Formula & Symmetry & Case & Functional & Remark & γ$_{surf}$ [J m-2] \\
\hline
C49 TiSi$_2$ & - & (001)-oriented surface, film thickness 7.1 Å & PBEsol & doubtful: it includes the strain energy of another functional's geometry & 1.87 \\
Rb2SiF6 & Fm-3m & (110) surface, 6.1 Å film & r²SCAN & - & 0.21 \\
NiSbSe & P2$_1$3 & (001)-oriented surface, film thickness 6.0 Å & PBEsol & - & 0.66 \\
rutile VO$_2$ & - & (001)-oriented surface, film thickness 5.7 Å & PBE & - & 0.95 \\
Ta2AsP & Imm2 & (010) surface, 5.1 Å film & PBE & - & 2.58 \\
Ti$_3$MoN$_2$ & Imm2 & (010)-oriented surface, film thickness 6.2 Å & r²SCAN & - & 1.99 \\
WMo & Cmmm & (010)-oriented surface, film thickness 6.8 Å & EAM (force field) & - & 2.38 \\
MgTe & Fm-3m & (001) surface, 9.0 Å film & LDA & doubtful: it includes the strain energy of another functional's geometry & 0.45 \\
AgCuO2 & C2/m & (010) surface, 4.2 Å film & SevenNet-l3i5 (machine-learned potential) & - & 1.47 \\
TiPdSi$_2$ & P2$_1$/m & (010)-oriented surface, film thickness 5.3 Å & PET-OMat-S (machine-learned potential) & - & 1.27 \\
AuCuSnBi & P3m1 & (11$\bar{2}$0)-oriented surface, film thickness 8.9 Å & PBE & - & 0.55 \\
TaMoN$_2$ & P$\bar{3}$m1 & (10$\bar{1}$0)-oriented surface, film thickness 5.0 Å & optB88-vdW & doubtful: it includes the strain energy of another functional's geometry & 2.19 \\
rocksalt HfN & - & (001)-oriented surface, film thickness 9.1 Å & PBE & - & 1.50 \\
double perovskite Sr$_2$NiMoO$_6$ & I4/m & (100)-oriented surface, film thickness 5.6 Å & PBE & not the ground state & 0.71 \\
rocksalt BaO & Fm$\bar{3}$m & (001)-oriented surface, film thickness 11.2 Å & PBEsol & - & 0.35 \\
HfZr$_4$N$_5$ & Immm & (010)-oriented surface, film thickness 9.1 Å & vdW-DF & doubtful: it includes the strain energy of another functional's geometry & 1.47 \\